Calculated properties

At the ωB97M-V//PBE0-D3(BJ) level, the gas-phase reaction GeMe3(NCO) → GeMe3 + NCO (remark: not checked against measurements) shows a bond dissociation enthalpy at 298 K of 438.1 kJ mol⁻¹, a ΔG (298 K, 1 bar) of 392 kJ mol⁻¹, a ΔG (500 K, 1 bar) of 360 kJ mol⁻¹ and a ΔG (700 K, 1 bar) of 327 kJ mol⁻¹.